compound  symmetry  system  theory  remark  result  experiment
c-In2O3  -  +2.4% (001) biaxial strain  r2SCAN+D4  -  mean electronic dielectric constant ε_∞ 4.425; direction-averaged n(0) 2.103  unstrained In2O3 (Ia-3): electronic permittivity = 4.5, refractive index = 1.958
BiSrBS4  #12  -  DFT (PBEsol)  -  mean electronic dielectric constant ε_∞ 7.853; direction-averaged n(0) 2.802  -
Sc2YLaGe2O10  #5  -  r2SCAN+D3(BJ)-ATM  -  mean electronic dielectric constant ε_∞ 3.825; direction-averaged n(0) 1.956  -
K2RbBiF6  R3  +3% biaxial strain in the (11-20) plane  r2SCAN+D3(BJ)-ATM  -  mean electronic dielectric constant ε_∞ 2.084; direction-averaged n(0) 1.444  -
AlGaCdSTe2Se  #1  -  r2SCAN meta-GGA  -  mean electronic dielectric constant ε_∞ 6.629; direction-averaged n(0) 2.575  -
ordered AlP0.6Sb0.4  #160  -  r2SCAN+D3(BJ)  doubtful  mean electronic dielectric constant ε_∞ 8.557; direction-averaged n(0) 2.925  -
CsK4CuO2Se  P4/mmm  +1.5% uniaxial strain along [001]  DFT (PBEsol)  doubtful  mean electronic dielectric constant ε_∞ 3.469; direction-averaged n(0) 1.863  -
Sn3PbCl8  Cm  -  r2SCAN meta-GGA  -  mean electronic dielectric constant ε_∞ 3.998; direction-averaged n(0) 2.000  -
CsKZrF6  P312  -4.5% biaxial strain in the (10-10) plane  DFT (PBEsol)  -  mean electronic dielectric constant ε_∞ 2.001; direction-averaged n(0) 1.415  -
Y2C3N6  C2/m  -1.2% biaxial strain in the (001) plane  N12  -  mean electronic dielectric constant ε_∞ 4.450; direction-averaged n(0) 2.110  -
HgK2Br4  #12  -  r2SCAN meta-GGA  -  mean electronic dielectric constant ε_∞ 3.311; direction-averaged n(0) 1.819  -
GaCuBeSe3  #8  -  DFT (PBEsol)  doubtful  mean electronic dielectric constant ε_∞ 9.145; direction-averaged n(0) 3.024  -
Bi2OTe2  #12  -  HLE16  doubtful  mean electronic dielectric constant ε_∞ 11.24; direction-averaged n(0) 3.353  -
ordered Ga2Te1.5Se1.5  #1  at 8 GPa  DFT (PBEsol)  doubtful  mean electronic dielectric constant ε_∞ 13.37; direction-averaged n(0) 3.656  -
HfCs2Br4I2  #139  -  DFT (PBEsol)  -  mean electronic dielectric constant ε_∞ 3.808; direction-averaged n(0) 1.951; double refraction (n_e − n_o) 0.071  -
Zn3Al2Se6  R3  -  DFT (PBEsol)  -  mean electronic dielectric constant ε_∞ 6.713; direction-averaged n(0) 2.591; double refraction (n_e − n_o) 0.039  -